Q: What does DFT-r2SCAN give for an O atom (bonded to 1 In and 2 Ga at 1.84 to 2.30 Å) in low-density amorphous InGaZnO4 (5.24 g/cm³) (defect-free quenched configuration #8) (remark: such values missed their lab check; a learned potential made the glass)?
A: The ¹⁷O quadrupole coupling constant (C_Q) is 5.10 MHz and the quadrupolar asymmetry parameter ηQ is 0.38.

Q: What does DFT-r2SCAN give for an O atom (bonded to 1 Ga and 2 Zn; 3.21 Å from the defect) at interstitial H (charge +1; as a hydroxyl; nearest metals Ga at 2.5 Å, Zn at 2.6 Å, In at 2.7 Å, Zn at 2.8 Å and In at 3.0 Å) in In-Ga-Zn oxide (amorphous, 2:1:1 metal atomic ratio) (remark: such values missed their lab check; a learned potential made the glass; includes a lasting rearrangement of the glass)?
A: The ¹⁷O quadrupole coupling constant (C_Q) is 3.94 MHz and the quadrupolar asymmetry parameter ηQ is 0.80.

Task: estimate the HSE06 on r2SCAN geometries result for an O atom (bonded to 3 In and 1 Ga at 1.93 to 2.29 Å) (the higher in coupling of 2 such) in amorphous In-Ga-O with In:Ga = 2:1 (defect-free quenched configuration #2) (remark: such values missed their lab check; a learned potential made the glass).
Answer: ¹⁷O quadrupole coupling constant (C_Q) 1.91 MHz

Q: What does DFT-r2SCAN give for an O atom (bonded to 2 In and 1 Zn; 2.03 Å from the defect) at interstitial H (charge -1; as a hydroxyl; nearest metals Zn at 2.4 Å, Ga at 2.5 Å, Zn at 2.6 Å, In at 2.8 Å and In at 3.0 Å) in amorphous In-Ga-Zn oxide (In:Ga:Zn = 5:1:6) (remark: such values missed their lab check; a learned potential made the glass; it may ionize in a larger cell; metals trap two of the electrons, and in HSE06 such forms are almost never as stable as charge +1)?
A: The ¹⁷O quadrupole coupling constant (C_Q) is 4.02 MHz and the quadrupolar asymmetry parameter ηQ is 0.48.

Q: What does HSE06 on r2SCAN geometries give for an O atom (bonded to 3 In and 1 Ga at 1.98 to 2.29 Å) in In-Ga-Zn oxide (amorphous, 4:1:1 metal atomic ratio) (defect-free quenched configuration #4) (remark: such values missed their lab check; a learned potential made the glass)?
A: The ¹⁷O quadrupole coupling constant (C_Q) is -1.77 MHz.

Task: estimate the HSE06 on r2SCAN geometries result for an O atom (bonded to 2 In and 2 Zn at 1.94 to 2.18 Å) in amorphous In-Ga-Zn oxide (In:Ga:Zn = 3:1:2) (defect-free, quenched sample 1) (remark: such values missed their lab check; a learned potential made the glass).
Answer: ¹⁷O quadrupole coupling constant (C_Q) 2.22 MHz

Q: What does LAK on r2SCAN geometries give for an O atom (neighbours Ga at 1.89 Å (which has 4 O), Ga at 1.90 Å (5 O), Ga at 1.99 Å (4 O); 3.97 Å from the defect) at an O vacancy holding one H (charge +1; as H on metal; the missing O was bonded to 2 Ga and 1 Zn; nearest metals Zn at 1.9 Å, Ga at 2.1 Å, Ga at 2.2 Å, Ga at 3.2 Å and Zn at 3.2 Å) in amorphous Ga-Zn oxide (Ga:Zn = 1:1) (remark: such values missed their lab check; a learned potential made the glass)?
A: The ¹⁷O quadrupole coupling constant (C_Q) is 4.47 MHz and the quadrupolar asymmetry parameter ηQ is 0.40.

Task: estimate the HSE06 on r2SCAN geometries result for an O atom (bonded to 3 In and 1 Ga; to 3 In without the defect; 3.56 Å from the defect) at interstitial H (charge -1; as a hydroxyl; nearest metals In at 2.4 Å, In at 2.5 Å, In at 2.6 Å, In at 2.7 Å and In at 2.9 Å) in In-Ga-Zn oxide (amorphous, 10:1:1 metal atomic ratio) (remark: such values missed their lab check; a learned potential made the glass; the structure isn't a minimum in HSE06; it may ionize in a larger cell; metals trap two of the electrons, and in HSE06 such forms are almost never as stable as charge +1; includes a lasting rearrangement of the glass).
Answer: ¹⁷O quadrupole coupling constant (C_Q) -2.49 MHz

Q: What does HSE06 on r2SCAN geometries give for an O atom (bonded to 1 Ga and 2 Zn at 1.81 to 1.94 Å) (the lower in coupling of 2 such) in amorphous Ga-Zn-O with Ga:Zn = 1:2 (defect-free quenched configuration #1) (remark: such values missed their lab check; a learned potential made the glass; the sign means little, as η is near 1)?
A: The ¹⁷O quadrupole coupling constant (C_Q) is -4.37 MHz.

Task: estimate the HSE06 on r2SCAN geometries result for an O atom (bonded to 1 In, 1 Ga and 2 Zn; 3.74 Å from the defect) at interstitial H (charge -1; as a hydroxyl; nearest metals Zn at 2.6 Å, In at 2.6 Å, In at 2.7 Å, Ga at 2.8 Å and Ga at 3.1 Å) in amorphous In-Ga-Zn oxide (In:Ga:Zn = 4:2:3) (remark: such values missed their lab check; a learned potential made the glass; it may ionize in a larger cell; metals trap two of the electrons, and in HSE06 such forms are almost never as stable as charge +1).
Answer: ¹⁷O quadrupole coupling constant (C_Q) -1.59 MHz

Q: What does HSE06 on r2SCAN geometries give for an O atom (bonded to 3 Ga; to 4 Ga without the defect; 3.35 Å from the defect) at interstitial H (charge +1; as a hydroxyl; nearest metals Ga at 2.5 Å, Ga at 2.6 Å, Ga at 2.6 Å, Ga at 3.2 Å and Ga at 3.3 Å) in a-Ga2O3 (remark: such values missed their lab check; a learned potential made the glass)?
A: The ¹⁷O quadrupole coupling constant (C_Q) is 3.48 MHz.

Task: estimate the HSE06 on r2SCAN geometries result for an O atom (bonded to 2 In and 2 Zn; 3.65 Å from the defect) at an O vacancy holding one H (charge -1; as H on metal; the missing O was bonded to 1 Ga and 2 Zn; nearest metals In at 1.6 Å, In at 1.8 Å, Zn at 1.9 Å, Zn at 3.5 Å and In at 3.6 Å) in In-Ga-Zn oxide (amorphous, 5:1:3 metal atomic ratio) (remark: such values missed their lab check; a learned potential made the glass; it may ionize in a larger cell; metals trap two of the electrons, and in HSE06 such forms are almost never as stable as charge +1).
Answer: ¹⁷O quadrupole coupling constant (C_Q) 0.92 MHz

Q: What does DFT-r2SCAN give for an O atom (bonded to 3 In; to 2 In and 1 Ga without the defect; 1.81 Å from the defect) at an O vacancy (charge +2; the missing O was bonded to 4 In; nearest metals In at 2.0 Å, In at 2.2 Å, In at 2.5 Å, Ga at 3.2 Å and In at 3.5 Å) in amorphous In-Ga-O with In:Ga = 1:2 (remark: such values missed their lab check; a learned potential made the glass; includes a lasting rearrangement of the glass)?
A: The ¹⁷O quadrupole coupling constant (C_Q) is 3.10 MHz and the quadrupolar asymmetry parameter ηQ is 0.80.

Task: estimate the LAK on r2SCAN geometries result for an O atom (bonded to 4 Zn at 1.97 to 2.03 Å) in In-Ga-Zn oxide (amorphous, 1:1:4 metal atomic ratio) (defect-free quenched configuration #3) (remark: such values missed their lab check; a learned potential made the glass).
Answer: ¹⁷O quadrupole coupling constant (C_Q) -2.78 MHz

Q: What does HSE06 on r2SCAN geometries give for an O atom (bonded to 2 Ga and 2 Zn; to 1 Ga and 2 Zn without the defect; 3.84 Å from the defect) at interstitial H (charge +1; as a hydroxyl; nearest metals Zn at 2.3 Å, Zn at 2.4 Å, Ga at 2.5 Å, In at 2.9 Å and In at 2.9 Å) in In-Ga-Zn oxide (amorphous, 2:1:3 metal atomic ratio) (remark: such values missed their lab check; a learned potential made the glass)?
A: The ¹⁷O quadrupole coupling constant (C_Q) is 3.44 MHz.

Task: estimate the LAK on r2SCAN geometries result for an O atom (bonded to 2 In and 2 Zn; 1.86 Å from the defect) at interstitial H (charge +1; as a hydroxyl; nearest metals Zn at 2.5 Å, In at 2.5 Å, In at 2.7 Å, In at 2.7 Å and In at 2.8 Å) in amorphous In-Zn-O with In:Zn = 1:2 (remark: such values missed their lab check; a learned potential made the glass).
Answer: ¹⁷O quadrupole coupling constant (C_Q) -2.96 MHz